Simulation summary

With HSE06 on r2SCAN geometries, we obtain for an In atom (bonded to 5 O; 3.48 Å from the defect) at an O vacancy holding one H (charge -1; as H on metal; the missing O was bonded to 3 In; nearest metals In at 1.8 Å, In at 2.1 Å, In at 2.7 Å, In at 3.5 Å and In at 3.6 Å) in amorphous oxide of In and Zn in the atomic ratio 2:1 (remark: such values missed their lab check, which had only other elements; a learned potential made the glass; it may ionize in a larger cell; metals trap two of the electrons, and in HSE06 such forms are almost never as stable as charge +1) an indium-115 quadrupolar coupling C_Q of 93 MHz. Calculations on an In atom (bonded to 5 O; to 6 O without the defect; 2.28 Å from the defect) at an O vacancy (charge 0; the missing O was bonded to 3 In; nearest metals In at 1.6 Å, In at 1.9 Å, In at 2.3 Å, In at 3.3 Å and In at 3.5 Å) in amorphous oxide of In and Ga in the atomic ratio 2:1 with LAK on r2SCAN geometries (remark: such values missed their lab check, which had only other elements; a learned potential made the glass) yield an indium-115 quadrupolar coupling C_Q of -101 MHz.